First-principles data

[r2SCAN+rVV10] AlN (wurtzite, P6_3mc), (0001) film, +2% biaxial strain, homogeneous polarization switching via the h-BN-like structure (remark: this method missed its lab check; real films switch at far lower fields): intrinsic coercive field from the path's steepest slope (forward) = 30.2 MV/cm, intrinsic coercive field from the path's steepest slope (backward) = 30.2 MV/cm
[HSE06 ΔSCF on r2SCAN+rVV10 geometries] amorphous SiO2 with a surface Si-CH3 density of 4.1 nm⁻², Cl atom (bonded to C of the surface) of reacted Cl2 (split into CH3Cl (with CH3 from the slab, with no bond to the surface) and Cl (on Si)), adsorbate coverage of 0.69 per nm² (remark: not checked against measurements; one small patch, and a learned potential made the glass; other products may be lower): core-level Cl 2p3/2 binding-energy shift (relative to Cl bonded to Cl in gaseous Cl2) = -2.88 eV
[HSE06 hybrid DFT] an O vacancy near the interface of SiO2 on Si0.5Ge0.5(001) strained to Si, 2.1 Å into the amorphous SiO2 from interface 2, at a site bonded to 2 Si (remark: one site in one model; one charge is only metastable; the defect moves or rebonds away from this site; this method missed its lab check): vertical level above valence band of Si0.5Ge0.5 (charge +2 to +1) = 0.23 eV, relaxation energy after the vertical transition (charge +2 to +1) = 0.93 eV, mass-weighted displacement ΔQ between the charge states (+2/+1) = 3.9 amu^½ Å
[HSE06//r2SCAN+rVV10] Cl-substituted a-HfO2 (initially bare, 0.8 O nm⁻² replaced, 2 Cl for each), cell area 1.20 nm² (remark: one patch of a glass that a learned potential made): highest occupied level of the slab (relative to vacuum) = -8.26 eV, lowest unoccupied level of the slab (relative to vacuum) = -2.80 eV
[HSE06-D3(BJ)//r2SCAN+rVV10] amorphous Si3N4 with surface densities of 4.3 NH2 and 4.3 NH per nm², reaction N-H* + HfCl4 → N-HfCl3* + HCl at a full inhibitor layer of butylamine (bound by BuNH2 → C4H11N*; 1.7 per nm²), supercell area of 1.16 nm² (remark: not checked against measurements; its edge-sharing tetrahedra may be unusually reactive; one patch of a glass that a learned potential made; the slab has a lower form): reaction energy (from the separated reactants to the separated products) = -1.43 eV
[RPBE + harmonic transition-state theory on rescaled r2SCAN geometries and vibrations] excess oxygen atom in a-W2C, avg. over cells, w/o tunneling (remark: not checked against measurements; an unconverged hop may be higher; for H in metallic glasses such barriers are mostly above the measured ones; a learned potential made the glass; may be off by several orders of magnitude): log10 of the diffusivity in m²/s (25 °C) = -44.9, log10 of the diffusivity in m²/s (100 °C) = -37.2, log10 of the diffusivity in m²/s (400 °C) = -23.6
[r2SCAN + defect scattering theory] CuAl (C2/m), Al on Cu's site, the 4i Cu site whose nearest neighbor is Al at 2.38 Å, cell with β = 125° (remark: not checked against measurements): residual resistivity in the dilute limit (averaged over directions) = 2.73 μΩ cm per at.%, residual resistivity in the dilute limit (along a) = 3.40 μΩ cm per at.%, residual resistivity in the dilute limit (along b) = 2.27 μΩ cm per at.%, residual resistivity in the dilute limit (along c) = 2.42 μΩ cm per at.%
[r2SCAN+rVV10] isolated Al atom adsorbed on the bare Ta termination of θ-TaN(0001) (remark: this method missed its lab check on barriers; the slab's magnetism may be an artefact): hopping diffusion barrier in the easiest direction = 0.224 eV
[transition-state theory on r2SCAN+rVV10] hydrogen-free silicon oxycarbide glass with 9 atomic percent carbon (simulated as Si42C10O64), one H2 molecule, passing through a ring of 6 Si, 1 C and 5 O at one periodic cell's bottleneck, centred 1.72 Å from the nearest atom of the undisturbed structure, closest contact 2.18 Å between H of the gas and O of the glass (remark: not checked against measurements; the glass is a bond-switching model; uncertain by an order of magnitude or more; a real film may be far more permeable): log10 of the permeability in mol/(m s Pa) (that cell's, dilute gas, 25 °C) = -32.2, log10 of the permeability in mol/(m s Pa) (that cell's, dilute gas, 200 °C) = -25.3, log10 of the permeability in mol/(m s Pa) (that cell's, dilute gas, 400 °C) = -21.7, log10 of the permeability in mol/(m s Pa) (that cell's, dilute gas, 900 °C) = -18.0
[PBEsol on rescaled r2SCAN geometries] gold (Fm-3m, no. 225), unsupported (111) film with a thickness of 3.1 nm, made, 13 monolayers, 300 K, transport along [10-1] (remark: not checked against measurements): ballistic conductance per width (Fermi level shifted by -0.2 eV) = 35.3 G₀/nm, ballistic conductance per width (Fermi level shifted by -0.1 eV) = 35.8 G₀/nm, ballistic conductance per width (Fermi level shifted by +0.1 eV) = 36.5 G₀/nm, ballistic conductance per width (Fermi level shifted by +0.2 eV) = 36.9 G₀/nm
[a mean-field microkinetic model on optB88-vdW//rev-vdW-DF2 (worse than guessing on published processes)] thermal ALD growth of Rh on the (111) facet of rhodium by successive exposures to (cycloocta-1,5-diene)(ethylcyclopentadienyl)rhodium, HI and H2, doses: 10 Pa for 2 s then 100 Pa for 10 s then 100 Pa for 10 s, with 5 s purges, cod: 1,5-cyclooctadiene (remark: this model missed its lab check; the model has no sink for the precursor's carbon, so any that stays limits growth; the window has gaps; near this end, the cycles swing, perhaps falsely, and their mean is taken): lowest temperature of the ALD window (scanned from 50 to 400 °C) = 275 °C
[r2SCAN-D4//ωB97X-D3(BJ)] gas-phase dissociative electron attachment e⁻ + Ga(SiMe3)Cl2 → GaCl2⁻ + SiMe3 (remark: not checked against measurements): thermochemical threshold energy at 0 K = 0.02 eV
[transition-state theory on CCSD(T)//PBE0-D3(BJ) with Lindemann falloff] gas-phase reaction CH2CHCHCCH2 → CH2CCHCCH + H2 (remark: the same calculation in ωB97M-V missed its lab check on main-group rates): log10 of the rate constant in s⁻¹ (300 °C, in 100 Pa of N2) = -18.9
[r2SCAN+rVV10] amorphous organosilicate dielectric (SiCOH) with a CH2 bridge fraction of 0.25 (model composition Si32C16O48H32), reaction Si-O + HF → Si-F + H-O of one molecule with one Si-O bond, in the pre-reactive complex for attack at Si in 4-fold O coordination, at a typical 1.63 Å bond to a leaving O that links 2 Si at an angle of 128° (remark: the glass is a bond-switching model): Bader charge of the attacked Si = 3.26 e, Bader charge of the leaving O = -1.63 e, Bader charge of the molecule's F = -0.79 e, Bader charge of the transferred H = 0.75 e
[LAK on r2SCAN geometries] amorphous InGaZnO4, O atom (bonded to 1 Ga and 3 Zn; 3.87 Å from the defect) at interstitial H (charge -1; as a hydroxyl; nearest metals In at 2.6 Å, Zn at 2.6 Å, Ga at 2.7 Å, In at 2.7 Å and In at 2.7 Å) (remark: such values missed their lab check; a learned potential made the glass; metals trap two of the electrons, and in HSE06 such forms are almost never as stable as charge +1): quadrupole coupling C_Q of ¹⁷O = -2.18 MHz
[scalar-relativistic r2SCAN] isolated neutral Be–Xe diatomic system, lowest electronic state located, positive if the negative end points away from Xe: dipole moment (1.5 Å apart) = 7.11 D, dipole moment (1.6 Å apart) = 3.77 D, dipole moment (1.8 Å apart) = 6.91 D, dipole moment (2 Å apart) = 6.16 D, dipole moment (2.2 Å apart) = 5.12 D, dipole moment (2.4 Å apart) = 4.04 D
[r2SCAN+rVV10] organosilicate glass (SiCOH) with one methyl group to each Si (modelled as Si22C22O33H66), one CH4 molecule, at one cell's lowest site, centred 2.48 Å from the nearest atom of the undisturbed glass, closest contact H to H 2.23 Å, at rest (remark: the glass is a bond-switching model): Bader charge of the molecule = 0.01 e, longest bond length in the molecule = 1.092 Å, largest displacement of an atom of the glass = 0.47 Å, strain energy of the glass = 0.04 eV
[RPBE//r2SCAN+rVV10] initially bare Al(100), after adsorbing 6.3 Cl per nm², removal of one surface atom as AlCl3(g), 1.27 nm² cell (remark: not checked against measurements; a rebuilt layer, which a real surface needn't reach; an upper bound): removal energy (at the easiest site found, with any ligands taken from the surface) = 0.35 eV
[r2SCAN+rVV10] a shorted capacitor of tetragonal (P4mm) BaTiO3 (001) between SrO-ended SrRuO3(001) electrodes, 17 cation planes thick, ending in TiO2, at -3% biaxial strain, cubic perovskite SrRuO3 strained to fit the film, abrupt single-domain model (remark: not checked against measurements; carriers spilled into the film in r2SCAN+rVV10, so barriers and fields reflect a pinned band edge, not the interface): out-of-plane polarization in the film's middle as a share of the bulk's = 81 %
[r2SCAN+rVV10] otherwise H-covered Si(110), band of the Si-Si stretch of SiH3 bonded to Si (mixed with the motion of the slab's own bonds; Si-Si stretch of SiH2 bonded to two Si; one mode per cell) at the reacting site after the step Si2H6(g) → Si2H5* + H* (at two bonded surface atoms (bare Si and bare Si)), 1.3 nm² cell (remark: the product may have lower forms; less sure, as it couples to atoms that were held): share of the named motion in the band = 41 %
[RPBE//rev-vdW-DF2] elementary step SiF3N(CH3)2* → SiF2N(CH3)2* + F* on the Si-terminated (011) surface of IrSi (axes b < a < c) (remark: the saddle is mainly another motion than the bond's breaking; the reactant is unbound in this method, so this means little): activation barrier from the adsorbed reactant = 0.30 eV
[TASK] MnP-type PdSi (Pnma) (remark: not checked against measurements): product ρλ of resistivity and mean free path (constant mean free path, along a) = 10.6 ×10⁻¹⁶ Ω m², product ρλ of resistivity and mean free path (constant mean free path, along b) = 15.2 ×10⁻¹⁶ Ω m², product ρλ of resistivity and mean free path (constant mean free path, along c) = 16.4 ×10⁻¹⁶ Ω m², product ρλ of resistivity and mean free path (constant mean free path, averaged over directions) = 13.6 ×10⁻¹⁶ Ω m²
[HSE06 hybrid DFT] α-Al2O3 (R-3c), Hf on Al's site, net spin 0 μB at charge +1 and 1 μB at charge 0 (remark: such barriers missed their lab check, and real ones can be far lower): Marcus capture barrier (electron capture at charge +1) = 0.01 eV
[LC-ωPBE-D3(BJ)/SMD//B3LYP-D4 with no outer waters] aqueous conversion of [CuF(H2O)5]⁺ (octahedral, doublet) to [CuF(H2O)3]⁺ (square planar, doublet), reaction balanced with liquid water (remark: not checked against measurements): standard Gibbs energy change at 25 °C = 1.8 kJ/mol